First-principles data

O at the Σ11 (332)[1-10] symmetric tilt grain boundary in bcc Mo, interstitial, 1.07 solute atoms per nm² by PBEsol + Landauer transport (remark: the same calculation in r2SCAN missed its lab check on pure metals' clean boundaries; may not be converged) -> solute-induced increase in specific grain boundary resistance 0.008 fΩ m², specific resistance (resistance × area) 0.894 fΩ m², average probability of electron reflection 52.7 %, conductance per area from the Landauer formula 0.5898 ×10¹⁵ S/m²
carbon at the Σ5 [001](310) symmetrical tilt grain boundary in fcc copper, interstitial, 2.47 solute atoms per nm² by PBEsol + Landauer transport (remark: the same calculation in r2SCAN missed its lab check on pure metals' clean boundaries) -> solute-induced increase in specific grain boundary resistance 0.328 fΩ m², specific resistance (resistance × area) 0.479 fΩ m², average probability of electron reflection 35.5 %, conductance per area from the Landauer formula 0.7399 ×10¹⁵ S/m²
oxygen-containing 70° asymmetric GB with boundary planes (10 -6 -4 1) and (8 -6 -2 -9) in hcp ruthenium, lowest arrangement found, 1.99 solute atoms per nm² by PBEsol + Landauer transport (remark: the same calculation in r2SCAN missed its lab check on pure metals' clean boundaries; the solute changed the boundary's structure) -> solute-induced increase in specific grain boundary resistance 0.027 fΩ m², specific resistance (resistance × area) 0.790 fΩ m², average reflection probability R for electrons incident from the (10 -6 -4 1) grain 52.5 %, average reflection probability R for electrons incident from the (8 -6 -2 -9) grain 58.2 %, conductance per area from the Landauer formula 0.7009 ×10¹⁵ S/m²
interstitial C at the Σ9(221)[1-10] STGB in CsCl-type NiAl, 4.06 solute atoms per nm² by r²SCAN + Landauer transport (remark: this method missed its lab check on pure metals' clean boundaries; a lower structure may exist; may not be converged) -> solute-induced increase in specific grain boundary resistance 0.1 fΩ m², specific resistance (resistance × area) 1.22 fΩ m², average probability of electron reflection 56.3 %, conductance per area from the Landauer formula 0.4625 ×10¹⁵ S/m²